Simulation summary

Formula  Symmetry  System  Theory  Remark  Result
monoclinic Sn2Pt2S6TeSe  Cm, no. 8  -  r²SCAN  doubtful: it includes the strain energy of another functional's geometry  formation energy -0.46 eV per atom
monoclinic Nb4CuAgAl6  C2/m, no. 12  -  MACE-MPA-0 (machine-learned potential)  -  bulk modulus 149 GPa
cubic SrPdCd4  F-43m, no. 216  -  LAK  -  density of states within about 0.2 eV of the Fermi level 0.129 states/eV per atom
MgHg3SSe2Te  Cm  -2.4% biaxial strain in the (100) plane  r²SCAN  -  longest distance from Te to its first shell of neighbours 2.806 Å; strain normal to the (100) plane 2.159 %